At the optB88-vdW on rev-vdW-DF2 geometries level, an ordered monolayer of the phosphonic acid C12H27O3P (R-PO(OH)2 → RPO3H* + H*, R = dodecyl, H* on a surface anion) on bare tetragonal SrTiO3(001), TiO2-ended (remark: not checked against measurements; a small difference, which magnifies errors; at one density or more, a proton has passed between the heads, so the equation gives their average form) shows a reaction energy per added molecule (on going from 3.30 to 4.95 per nm², negative if favourable) of -2.7 eV.
At the rev-vdW-DF2 level, an ordered monolayer of the alcohol C18H38O (R-OH → RO* + H*, R = octadecyl, H* on a surface anion) on rutile TiO2, clean (110) surface (remark: not checked against measurements; sensitive to the slab's thickness; a small difference, which magnifies errors; at one density or more, protons moved, so the layer isn't quite the equation's product) shows a reaction energy per added molecule (on going from 2.61 to 3.49 per nm², negative if favourable) of -3.0 eV.
At the r2SCAN+rVV10 on rev-vdW-DF2 geometries level, an ordered monolayer of the carboxylic acid C13H10O2 (R-COOH → RCOO* + ½ H2, R = biphenyl-4-yl) on bare Ni(111) (remark: not checked against measurements; a small difference, which magnifies errors) shows a reaction energy per added molecule (on going from 3.21 to 3.85 per nm², negative if favourable) of -2.6 eV and a reaction energy per added molecule (on going from 3.85 to 4.81 per nm², negative if favourable) of -2.0 eV.
According to BEEF-vdW on rev-vdW-DF2 geometries, an ordered monolayer of the carboxylic acid C13H26O2 (R-COOH → RCOO* + H*, R = dodecyl, H* on a surface anion) on rutile SnO2, clean (110) surface (remark: not checked against measurements; sensitive to the slab's thickness; a small difference, which magnifies errors) has a reaction energy per added molecule (on going from 2.33 to 3.11 per nm², negative if favourable) of -1.9 eV.
At the optB88-vdW on rev-vdW-DF2 geometries level, an ordered monolayer of the alcohol C12H26O (R-OH → RO* + ½ H2, R = dodecyl) on bare RuAl(110) surface (remark: not checked against measurements; r2SCAN+rVV10's magnetism here may be an artefact; a small difference, which magnifies errors) shows a reaction energy per added molecule (on going from 3.19 to 3.99 per nm², negative if favourable) of -2.9 eV and a reaction energy per added molecule (on going from 3.99 to 5.32 per nm², negative if favourable) of -2.0 eV.
According to optB88-vdW on rev-vdW-DF2 geometries, an ordered monolayer of the phosphonic acid C6H6F9O3P (R-PO(OH)2 → RPO3H* + ½ H2, R = 1H,1H,2H,2H-perfluorohexyl) on clean gold (111) surface (remark: not checked against measurements; without the herringbone reconstruction; a small difference, which magnifies errors) has a reaction energy per added molecule (on going from 2.29 to 2.75 per nm², negative if favourable) of -1.0 eV and a reaction energy per added molecule (on going from 2.75 to 3.43 per nm², negative if favourable) of -1.3 eV.